formula & space group & case & functional & remark & result \\
\hline
tetragonal Ga$_{2}$Mn$_{2}$YC & #123 & uniaxial [100] strain of -2% & DFT (r2SCAN) & without LO-TO splitting & ω$_{max}$(Γ) 584 cm⁻¹ \\
orthorhombic OsK$_{2}$O$_{2}$BrCl$_{3}$ & #42 & - & MS0 & doubtful & average electron effective mass 5.79 m0 \\
rhombohedral Sn$_{2}$Pd$_{3}$Ag$_{2}$ & #160 & fixed Mg$_{2}$Pd$_{3}$Sn$_{2}$ cell & DFT-LDA & - & density of states N(E) averaged over approximately E$_{F}$ ± 0.2 eV 0.308 states/eV per atom \\
orthorhombic In$_{2}$Ga$_{3}$N$_{4}$Sb & #44 & - & DFT (r2SCAN) & - & mass density 6.032 g/cm³; average nearest-neighbour interatomic distance 2.074 Å; a-axis lattice constant 3.236 Å; lattice constant b 3.305 Å; lattice parameter c 31.74 Å; ⟨d$_{NN}$⟩ (N site, 4-fold coordination) 2.033 Å \\